Computed values

PBE predicts that Sc4InB2N7 [Cm] (-1% biaxial strain in the (001) plane) has a harmonic average of the effective mass of holes over crystal directions of 0.597 mₑ, a strain energy E_s of 1.915 meV/atom and a direction-averaged in-plane stress σ_ip (positive for tension) of -2.445 GPa.

PBEsol gives BiMgNa [P4/nmm] an E_form of -0.41 eV per atom.

PBE+D3(BJ) predicts that GaIn₃S₄ [P3m1] has a calculated density of 4.510 g/cm^3, a mean nearest-neighbour (NN) spacing of 2.488 angstrom, a lattice parameter a of 3.798 angstrom, a length of lattice vector c of 15.99 angstrom and a mean bond length between the S site and its 3 nearest neighbours of 2.488 angstrom.

PBE predicts that germanium-III (+1.5% uniaxial strain along [110], other dimensions held) has a strain energy E_s of 1.684 meV/atom and a uniaxial normal stress (compression negative) of 1.656 GPa.

PBE gives Al₂ScYN₄ [Cmmm] (at 16 GPa) a volume per atom of 10.4 Å3/atom.

PBE gives TiW [Pm-3m] (-2.4% uniaxial strain along [111]) a softest optical mode frequency at q = 0 (negative if unstable) of 238.8 cm⁻¹.

PET-MAD-S 1.6 (machine-learned potential) gives Hg₄CdSSe₄ [Imm2] a bulk modulus of 48 GPa.

LDA predicts that AlInGaN3 [I4mm] (on the lattice of ScInGaN3) has a theoretical energy band gap of 0.24 eV.